Calculated properties

Task: estimate the DFT-r2SCAN result for Ba3Lu2O5Se (space group P4/mmm) (remark: without LO-TO splitting).
Answer: ω_max(Γ) 695 cm-1

Task: estimate the DFT-r2SCAN result for Sr2LuTaO6 (space group C2/m) (remark: without LO-TO splitting).
Answer: ω_max(Γ) 822 cm-1